Computed values

## Mo5Cr in Cmmm
r2SCAN results
V_zz(Cr): 1.29 ×10²¹ V/m²
η of the EFG at Cr: 0.14
magnitude of C_Q(Cr): 4.66 MHz
Cr NQR frequency ν_NQR (highest line): 2.34 MHz

## FeCoB2 in Pmn21
r2SCAN results
lightness in the CIE L*a*b* color space: 79
CIELAB a*: -1
CIE 1976 b* coordinate: 7
CIE 1976 a,b chroma: 7

## K2B12H12 in Fm-3
r2SCAN results
electron DOS effective mass: 0.57 m_0
effective conduction band density of states (300 K): 1.1e+19 cm^-3
CB1–CB2 separation: 1.05 eV
effective hole mass: 15 m_0
valence band DOS mass: 20 m_0
effective density of states in the valence band at room temperature: 2.3e+21 cm^-3

## Zr2Ti4C3As3 in C2/c
r2SCAN results
arsenic 4s band centre (filled states only, Fermi level at zero): -11.17 eV
n(As 4p) per atom summed over filled states: 3.7
arsenic 4p band centre (filled states only, Fermi level at zero): -3.28 eV